{"formula": "Zn₂Ba₄N₂AsP", "sg": "Pm, No. 6", "xc": "HSE06", "density [g/cm³]": 5.274, "mean distance to the nearest neighbour [Å]": 2.349, "lattice constant a [Å]": 7.135, "lattice constant b [Å]": 4.146, "lattice constant c [Å]": 9.130, "β of the conventional cell [°]": 108.4}